Within PBE+D3(BJ), ordered MoSe1.5Te0.5 (Pmc2_1) (remark: doubtful) is found to have an effective mass of electrons of 0.52 m_0.
Within r2SCAN, Mg4ZnO5 (Immm) is found to have an effective mass of electrons of 0.36 m_0.
ordered In0.5Al1.5O3 (R3) was studied in PBE, where its effective mass of electrons equals 0.35 m_0.
Within PBE, Ba5Ta2Nb2O15 (P-3m1) is found to have an effective mass of electrons of 0.85 m_0.
Within PBE, Sr3HfTi2O9 (P-3m1) is found to have an effective mass of electrons of 0.65 m_0.
An isolated sheet of CdMnCl4 was studied in PBEsol (remark: doubtful), where its effective mass of electrons equals 1.00 m_0.
Within PBEsol, InAlO3 (C2/m) is found to have an effective mass of electrons of 0.29 m_0.
Within PBE+D3(BJ), an isolated sheet of ordered In0.5Ga0.5S0.5Se0.5 (R3m) (2 layers thick) is found to have an effective mass of electrons of 0.16 m_0.
YGaAlN3 (Cm) was studied in PBE, where its effective mass of electrons equals 0.22 m_0.
Within PBEsol, ordered In0.5Ga0.5S0.5Te0.5 (Pmn2_1) is found to have an effective mass of electrons of 0.24 m_0.
GaAl5PSb3As2 (Pm) was studied in vdW-DF-C09, where its effective mass of electrons equals 0.09 m_0.
Within PBEsol, BaNbSbO6 (P312) is found to have an effective mass of electrons of 0.59 m_0.
Sn3S2Se4 (C2/m) was studied in r2SCAN, where its effective mass of electrons equals 0.36 m_0.
Cs2PbCdBrCl5 (Pmmm) was studied in PBEsol, where its effective mass of electrons equals 0.34 m_0.
An isolated sheet of 3R-MoSe2 (R3m) (1 ML) was studied in r2SCAN+D3(BJ), where its effective mass of electrons equals 0.50 m_0.
Ca2TiGeN4 (I-4) was studied in TPSS, where its effective mass of electrons equals 1.05 m_0.
Within PBEsol, ordered K0.75Rb0.25TaO3 (C2) (remark: doubtful) is found to have an effective mass of electrons of 2.72 m_0.
An isolated sheet of PtS2 (P-3m1) (4 layers thick) was studied in PBE+D3(BJ), where its effective mass of electrons equals 0.36 m_0.
Within GLLB-SC, a sheet of delta-GaSe (P63mc) (2 layers) is found to have an effective mass of electrons of 0.16 m_0.
Within r2SCAN+rVV10, an isolated sheet of orthorhombic GeS (Pnma) (3 layers thick) is found to have an effective mass of electrons of 1.43 m_0.
Within LDA, ordered InTe0.5Se0.5 (C2/m) is found to have an effective mass of electrons of 0.15 m_0.
ScAlBr5Cl (P1) was studied in PBE (remark: doubtful), where its effective mass of electrons equals 1.14 m_0.
Hg2AlIn3Se8 (C2) was studied in PBEsol, where its effective mass of electrons equals 0.09 m_0.
BiSbBr6 (C2) was studied in revPBE+D3(BJ), where its effective mass of electrons equals 0.65 m_0.